DFT results

We ran PBEsol on SrCaZnP₂ [Cmc2₁] and found that its polycrystalline transverse sound velocity is 3.091 km/s and its Debye characteristic temperature from elastic data is 360.5 K.